Computed values

## Hg1 Li2 Se4 Si1(103) surface (I-42m)
r2SCAN+rVV10 results
surface energy per unit area: 0.5 J m-2

## K2SnTe3 (potassium tin telluride) (Cmce), (110) facet
r2SCAN+rVV10 results
surface energy per unit area: 0.3 J m-2

## intermetallic Ca2Cu2Ag(010) surface (Cmmm)
DFT (r2SCAN) results
surface energy per unit area: 0.7 J m-2

## CaF2-type NiSi2(110) surface, spin-restricted
DFT (r2SCAN) results
surface energy per unit area: 1.2 J m-2

## PbTiS2 (lead titanium sulfide) (R-3m), (0001) facet
DFT (r2SCAN) results
surface energy per unit area: 0.3 J m-2

## intermetallic MgAuIn(11-21) surface (P-62m)
r2SCAN+rVV10 results
surface energy per unit area: 0.9 J m-2

## CsYS4 (cesium yttrium sulfide) (P4/nbm), (111) facet
r2SCAN+rVV10 results
surface energy per unit area: 0.6 J m-2

## Zr3As (zirconium arsenide) (P42/n), (100) facet
DFT (r2SCAN) results
surface energy per unit area: 1.8 J m-2

## Be2 Se1 Te1(102) surface (I-42d)
DFT (r2SCAN) results
surface energy per unit area: 0.5 J m-2

## Tl3V5O14 (P31m), (10-12) surface
DFT (r2SCAN) results
remark: perhaps lowered by a distortion
surface energy per unit area: 0.3 J m-2

## Rb8Na16Sb7PSe32 (I-42m), (101) surface
DFT (r2SCAN) results
remark: may be polar
surface energy per unit area: 0.4 J m-2

## Ca35PdN12Te18 (P1), (01-1) surface
DFT (r2SCAN) results
remark: may be polar
surface energy per unit area: 0.8 J m-2

## Bi1 N1 O5 Sr1(13-1) surface (Cm)
DFT (r2SCAN) results
surface energy per unit area: 0.5 J m-2

## Ge15 Se8 Tc1 Te8(-311) surface (P1)
DFT (r2SCAN) results
surface energy per unit area: 0.2 J m-2

## F48 Ga1 Na8 Ni8 Tl7(0001) surface (P312)
DFT (r2SCAN) results
surface energy per unit area: 0.3 J m-2

## GeSiO4 (Cmmm), (100) surface
DFT (r2SCAN) results
surface energy per unit area: 1.4 J m-2

## Pd5PbSb (palladium lead antimonide) (P4/mmm), (112) facet
DFT (r2SCAN) results
surface energy per unit area: 1.0 J m-2

## Zr3RhS (Cmcm), (011) surface
DFT (r2SCAN) results
surface energy per unit area: 1.6 J m-2

## Ba1 S3 Te1(010) surface (Pnma)
r2SCAN+rVV10 results
surface energy per unit area: 0.4 J m-2

## AuAlO2 (gold aluminum oxide) (R-3m), (01-15) facet
DFT (r2SCAN) results
surface energy per unit area: 1.3 J m-2

## intermetallic Ta4NbW4(310) surface (I4/mmm)
DFT (r2SCAN) results
surface energy per unit area: 3.3 J m-2

## Ba8In8O19 (barium indium oxide) (Cm), (13-1) facet
DFT (r2SCAN) results
remark: may be polar
surface energy per unit area: 1.0 J m-2

## Ba24CrSn7O40 (I-4), (110) surface
DFT (r2SCAN) results
surface energy per unit area: 0.7 J m-2

## AuScO2 (gold scandium oxide) (P63/mmc), (21-30) facet
DFT (r2SCAN) results
surface energy per unit area: 1.1 J m-2